Calculated properties

Q: What does r2SCAN meta-GGA give for Ba2MnTe3 in No. 62?
A: The theoretical band gap Eg is 1.64 eV.

Q: What does G0W0 with spin-orbit coupling give for Sb2TeSe2 in No. 12?
A: The theoretical band gap Eg is 0.48 eV.

Task: estimate the HSE06 hybrid DFT result for Li2MgCl4 in No. 74.
Answer: theoretical band gap Eg 6.89 eV

Q: What does r2SCAN+U give for Ni2O(SO4) in C2/m?
A: The theoretical band gap Eg is 2.75 eV.

Task: estimate the HSE06 hybrid DFT result for AgCdGaS3 in Cm.
Answer: theoretical band gap Eg 1.54 eV

Q: What does G0W0 with spin-orbit coupling give for Bi2TiO5 in No. 36?
A: The theoretical band gap Eg is 3.86 eV.

Task: estimate the r2SCAN meta-GGA result for Pt2SnSb2Te in No. 4 (no spin).
Answer: theoretical band gap Eg 0.00 eV

Task: estimate the HSE06 hybrid DFT result for K2Na2ZnP2 in No. 166.
Answer: theoretical band gap Eg 1.49 eV